First-principles data

At the r²SCAN level, Cs₂SmReN₄ (No. 11) (remark: 4f levels left out) shows a calculated minimum direct energy gap of 2.66 eV.
At the HSE06 level, HgMo₂Te₄ (No. 164) shows a calculated minimum direct energy gap of 1.50 eV.